| Formula | Space group | Case | Method | Result |
|---|---|---|---|---|
| rhombohedral Ti4IrNi3 | R-3m, #166 | (0001) in-plane biaxial strain of +1.6% | SOGGA | calculated energy band gap 0.00 eV |
| monoclinic C16H6F4N2O2 | P2_1/c, #14 | under 6 GPa pressure | HISS | calculated lowest direct band-gap energy E_dir 1.828 eV |